Computed values

At the r2SCAN level, Re migration by the vacancy mechanism in NbB2 (space group P6/mmm) (on Nb's site, paired with a vacancy of Nb) shows a net atomic charge of Re from Bader analysis, lowest-energy state of 0.59 e, a magnetic moment of Re in the lowest-energy state of 0 μB, a ΔV_rel (ground state) of -6.3 Å3 and a closest Re-B contact in the lowest-energy structure of 2.25 Å. At the r2SCAN level, the point defect Re_Co in CoSi2 (space group Fm-3m) shows a Bader charge on Re of -1.30 e, a Re site moment, m(Re) of 0 μB, a relaxation volume of 8.9 Å3 and a d_min(Re-Si) of 2.35 Å.